First-principles data

Task: estimate the ωB97X-D3(BJ) result for the homogeneous gas-phase protolytic reaction between Al(CH₃)₃ and H₂O₂ producing Al(CH₃)₂(OOH) and CH₄.
Answer: r_Al–O (new bond in product 1) 1.80 Å, Mayer bond order between the newly bonded Al and O atoms in the first product 1.28, q_Hirshfeld(Al) in product 1 0.55 e, interatomic distance R(H-C) of the newly created bond in the second product 1.10 Å and Mayer bond order (MBO) of the newly formed H–C bond in the second product 1.00

Task: estimate the PBEsol ΔSCF on r2SCAN+rVV10 geometries result for a surface Hf atom (bonded to 6 O, and to O of the adsorbate; 1.3 Å below the adsorbate-free surface's top heavy atom) beside intact adsorbed iPrOH on clean m-HfO₂(-111) (coverage 0.76 per nm²) (remark: its lab check passed, but had no case like this; its calibration, in a metal, may not carry over; less sure for a transition metal in a compound).
Answer: Hf 4f7/2 binding energy (referenced to the vacuum level of the adsorbate-free surface, calibrated to one measured line) 21.28 eV

Task: estimate the scalar-relativistic r2SCAN result for the isolated neutral B–K diatomic system (lowest electronic state found, positive if the K end is positive).
Answer: dipole moment at R = 2.2 Å 7.59 D

Q: What does optB88-vdW//rev-vdW-DF2 give for the reaction MoCpN(CO)* → MoCpN* + CO* on Mo(110) (remark: the same calculation in rev-vdW-DF2 missed its lab check)?
A: The activation energy (Ea) relative to the adsorbed reactant state is 0.75 eV.

Task: estimate the RPBE//rev-vdW-DF2 result for Mo(N(CH₃)₂)4 adsorbed on a (110)-oriented, silicon-terminated Mo₃Si substrate (remark: the same calculation in rev-vdW-DF2 missed its lab check; an adsorbed state has a lower form, perhaps behind a barrier).
Answer: adsorption energy (negative values indicate binding) -0.08 eV and ΔEf [Mo(s), CH₄(g), NH₃(g), H₂(g) reference] 10.85 eV

Q: What does r2SCAN-D4//ωB97X-D3(BJ) give for gaseous Co(acac)⁺ (quartet, cation of: (acetylacetonato)cobalt)?
A: The Eel(doublet) − Eel(quartet) is 0.28 eV.

Q: What does transition-state theory on r2SCAN+rVV10 give for the reaction N-H* + RuCp2 → N-Ru(C5H5)* + CpH (RuCp2 = bis(cyclopentadienyl)ruthenium) at a full inhibitor layer of acetic acid (bound by AcOH + NH2* → C2H3O2* + NH3; 4.3 per nm²), less one molecule per cell, on amorphous Si₃N₄ with 4.3×10¹⁴ cm⁻² NH₂ and 4.3×10¹⁴ cm⁻² NH (1.16 nm² cell, gas at 10 Pa) (remark: not checked against measurements; its edge-sharing tetrahedra may be unusually reactive; one patch of a glass that a learned potential made; the slab has a lower form; with estimated vibrations)?
A: The activation energy for reaction out of the adsorbed state from the Arrhenius equation at 250 °C is 3.27 eV, the log₁₀ of the Arrhenius prefactor for the surface reaction starting from the adsorbed state, in s⁻¹, at 250 °C is 11.8, the log10(k/s⁻¹) from the adsorbed state at 250 °C is -19.7, the log10 of the rate constant of the reverse reaction in s⁻¹ at 250 °C is 7.5 and the log10 of the reactive uptake coefficient at 250 °C is -28.9.

Task: estimate the r2SCAN with semicore states result for an O atom (bonded to 3 In at 2.05 to 2.20 Å) in a-InGaZnO₄ (cooling rate 3 K/ps) (defect-free, quenched sample 3) (remark: such values missed their lab check; a learned potential made the glass).
Answer: C_Q(¹⁷O) 3.38 MHz

Q: What does r2SCAN+SOC + Boltzmann transport give for LaPd (Cmcm) (remark: the same calculation in r2SCAN missed its lab check)?
A: The phonon-limited electrical resistivity along a at 295 K is 24.0 μΩ·cm, the ρb(295 K), phonon-limited is 31.4 μΩ·cm, the electron-phonon resistivity at 295 K along [001] is 17.6 μΩ·cm and the orientationally averaged phonon-limited resistivity at 295 K is 23.0 μΩ·cm.

Task: estimate the RPBE ΔSCF on r2SCAN+rVV10 geometries result for a Hf atom (bonded to 3 N and 5 C) of gaseous (cyclopentadienyl)tris(dimethylamido)hafnium (HfCp(NMe2)3) (isolated molecule) (remark: its lab check passed, but lacked some of these elements; its calibration, in a metal, may not carry over; less sure for a transition metal in a compound).
Answer: vacuum-referenced Hf 4f7/2 core-level binding energy calibrated against one experimental peak 20.24 eV

Task: estimate the DFT-LDA result for TiO₂ in its anatase form ((112) film at 0% biaxial strain, space group I41/amd) (remark: not checked against measurements).
Answer: strain energy with respect to the stress-free structure 0.0 meV per formula unit and ½(σ11 + σ22) in the film plane (positive when tensile) 0.0 GPa

Task: estimate the PBEsol ΔSCF on r2SCAN+rVV10 geometries result for an N atom (bonded to H and 2 C, and to Al of the surface) of intact adsorbed HNEt2 on pristine NiAl (110) facet (coverage 1.08 per nm²) (remark: its lab check passed, but had no case like this).
Answer: EB(N 1s) (EF = 0, calibrated to one experimental line) 400.03 eV